DFT results

According to the RPA on the bulk modulus (on r2SCAN's orbitals), alpha-ThSi2-type LaGe2 (I41/amd) has a bulk modulus by the RPA of 75.9 GPa.

According to G0W0 with spin-orbit coupling, antimony orthophosphate (P21/m) has a calculated band gap of 6.62 eV.

At the r2SCAN meta-GGA level, the (0001) surface of PbMgO3 (R3c) (remark: may be polar) shows a surface energy of 1.52 J/m2.

At the r2SCAN meta-GGA level, Zr4Co2In5 (P2/m) shows a volume of 20.3 Å³/atom.